[r²SCAN+rVV10] monoclinic MgCrO4 (magnesium chromate(VI)) [C2/m]: computed widest gap near the Fermi level = 2.625 eV, computed gap between filled and empty levels = 2.625 eV
[DD-PBE0+SOC] orthorhombic lanthanum indium oxide, substitutional rhodium on the indium site, on 1 of 8 sublattice sites: computed widest gap near the Fermi level = 4.156 eV, computed gap between filled and empty levels = 4.156 eV
[DFT-HSE06] orthorhombic ordered Ba0.75Ca0.25Te [Cmmm]: computed widest gap near the Fermi level = 2.269 eV, computed gap between filled and empty levels = 2.269 eV
[DFT-HSE06] SnGeSi2O8 [P2], Bi substituting for Sn, 1 in 4: computed widest gap near the Fermi level = 1.865 eV, computed gap between filled and empty levels = 1.164 eV, net spin moment of the cell = 1 μB, largest spin moment on one atom = 0.195 μB